Simulation summary

- orthorhombic Nb1 O4 V1 [Cmcm]: optB88-vdW (remark: doubtful: it includes the strain energy of another functional's geometry) energy of mixing from VO2 and NbO2 in the Cmcm structure -44.51 meV/atom